[PBEsol] Cu self-diffusion along the coincidence interface of Cu(111) with Al-terminated α-Al2O3(0001), 13:4 coincidence cell, rotation angle 13.9°, Al₂O₃ strained by -4.2% and -4.2% (remark: the same calculation in r2SCAN missed its lab check; an idealized interface; metastable, as the host can rebuild around the defect; the cell's two interfaces act on each other across the thin layer): diffusion barrier of the Cu self-interstitial along [1̄01] = 0.69 eV, diffusion barrier of the Cu self-interstitial along [12̄1] = 0.69 eV